When an isolated pair of neutral F and Bi atoms (lowest electronic state found, spin-unrestricted) is calculated with scalar-relativistic r2SCAN, the excess of α over β electrons at an interatomic distance of 0.7 Å is 0.00, the excess of α over β electrons at an interatomic distance of 0.8 Å is 0.00, the excess of α over β electrons at an interatomic distance of 0.9 Å is 2, the excess of α over β electrons at an interatomic distance of 1 Å is 2, the excess of α over β electrons at an interatomic distance of 1.1 Å is 2 and the excess of α over β electrons at an interatomic distance of 1.2 Å is 2.
When the bromine–silver neutral-atom pair in isolation (spin treatment: unrestricted, state: lowest found) is calculated with scalar-relativistic LDA (remark: unlike r2SCAN's), the excess of α over β electrons at an interatomic distance of 0.4 Å is 2.
We ran scalar-relativistic MP2 on the neutral Rh atom in vacuum (most stable state found in spin-polarized calculations) and found that its net number of unpaired spins is 1.
We ran scalar-relativistic LDA on the lithium–lead neutral-atom pair in isolation (spin treatment: unrestricted, state: lowest found) (remark: unlike r2SCAN's) and found that its excess of α over β electrons at an interatomic distance of 1.5 Å is 1.